Computed values

According to PBEsol+SOC + Landauer transport, B at the Σ13 (510)[001] symmetric tilt grain boundary in bcc W (interstitial, 1.3 solute atoms per nm²) (remark: the same calculation in r2SCAN missed its lab check on pure metals' clean boundaries; may not be converged) has a specific resistance added to the clean boundary's of -0.059 fΩ m², a specific resistance of 0.883 fΩ m², a mean electron reflection probability of 41.8 % and a Landauer conductance per area of 0.4732 ×10¹⁵ S/m².